Calculated properties

When H_i near the SiO₂/4H-SiC(11̄00) interface (2.0 Å into the 4H-SiC from interface 1, bonded to 1 C + 1 Si at charge +1, bonded to 1 C at charge -1) is calculated with hybrid DFT (HSE06) (remark: one site in one model; a metastable level; this method missed its lab check), the (+1/0) charge transition level above the VBM of 4H-SiC is 1.91 eV, the +1/0 defect level measured down from the conduction-band bottom of 4H-SiC is 1.22 eV, the +1/0 trap level above the valence band edge of amorphous SiO₂ is 4.06 eV, the EC − Et (+1/0, a-SiO₂) is 3.41 eV, the (0/-1) charge transition level above the VBM of 4H-SiC is 1.55 eV and the 0/-1 defect level measured down from the conduction-band bottom of 4H-SiC is 1.59 eV.
We ran TASK on a V_O centre in the near-interface region of the Al₂O₃/4H-SiC(0001) system (5.3 Å into amorphous Al₂O₃ from interface 2 (C face, (0001̄), of 4H-SiC), site bonded to 3 Al) (remark: one site in one model; not converged with the cell's size; a lower structure may be missing; the same calculation in HSE06 missed its lab check) and found that its (+2/0) charge transition level above the VBM of 4H-SiC is 2.05 eV.